Calculated properties

HSE12s+SOC run on Sc2IrAg(110) surface (space group No. 225), 6.9 Å thick layer finished: vacuum work function = 3.79 eV
HLE16 run on K4Ag2SbBi (space group No. 38), neutral vacant Sb site, supercell of 32 atoms finished: largest atomic spin magnetic moment = 0.045 μB
PET-OMAD-S (machine-learned potential) run on Cs2KRbTe6 (space group No. 8) finished: bulk elastic modulus = 16 GPa
r²SCAN+D3(BJ) run on Li2TeI6 (space group No. 148), two-dimensional structure, 1L finished: cleaving energy = 0.20 J m⁻²
r²SCAN+rVV10 run on Nb2W2S5Se3 (space group No. 1), Cl on the Se site (site 1 of 3), 1-in-6 replacement finished: average DOS within approximately ±0.4 eV of the Fermi level = 0.395 states/eV per atom
r2SCAN run on Ba3Ti2PbO9 (space group No. 164), neutral vacant Ba site (site 2 of 2), supercell of 30 atoms (remark: doubtful) finished: total magnetic moment per cell = 2 μB
HSE06+D3(BJ) run on GeS2 (space group No. 137), Co on the Ge site, 1-in-8 replacement (remark: doubtful: the moment doesn't fit the electron count, so bands are partly filled on this k-mesh) finished: calculated largest energy gap near the Fermi level = 1.090 eV, calculated energy of the lowest unoccupied state relative to the highest occupied state = 0.000 eV, total magnetic moment per cell = 2.5 μB, largest atomic spin magnetic moment = 2.231 μB [experiment: undoped GeS2 (amorphous, glass): optical gap = 3.2 eV (approximate)]
RPA@r²SCAN run on Nb2Ta3Al (space group No. 166) finished: E_form = 0.06 eV per atom
r2SCAN run on MnRhAsO (space group No. 129), Cl on the O site, 1-in-8 replacement finished: average nearest-neighbor distance at the 4-coordinate dopant site = 2.618 angstrom, relative change in mean atomic volume = 4.962 %
rVV10 run on 1T-TiSe2 (space group P-3m1), Hf substituting for Ti, 1 in 9 finished: average DOS within approximately ±0.4 eV of the Fermi level = 0.372 states/eV per atom
PBEsol run on Sc2CoGa, slab model of the (110) surface, ~9 Å thick, outermost Ga replaced by Ru (remark: doubtful) finished: largest atomic spin magnetic moment = 0.357 μB
HSE06 run on LaRuSn, slab model of the (001) surface, film thickness ~10 Å, plane indexed on the ordered lattice, Y replacing the outermost La atoms finished: vacuum work function = 3.28 eV
r2SCAN run on Er3GaO (space group No. 221) finished: magnetic moment per atom = 1.59 μB/atom
r2SCAN run on Ta5Mo4(110) surface (space group No. 139), 6.8 Å thick layer finished: mean distance to the closest neighbouring atom = 2.736 angstrom, separation of the film's two opposite outermost atomic planes = 4.436 angstrom, minimum interatomic distance = 2.733 angstrom
HSE06 run on InGa2Al3Sb6 (space group No. 8), neutral H interstitial defect, 36-atom simulation cell, with respect to the elemental phases (remark: doubtful: it includes the strain energy of another functional's geometry) finished: ΔE_f = 1.79 eV
vdW-DF2 run on HfTiMnRh(110) surface (space group No. 99), 10.9 Å thick layer finished: magnetic moment per atom = 0.19 μB/atom